Calculations on anatase HfO2 with DFT-PBE yield a relative energy (fluorite-type polymorph taken as zero) of -60.11 meV atom⁻¹. With DFT-PBEsol, we obtain for rutile-type ZrO2 (space group P42/mnm) a relative energy (fluorite-type polymorph taken as zero) of 28.45 meV atom⁻¹.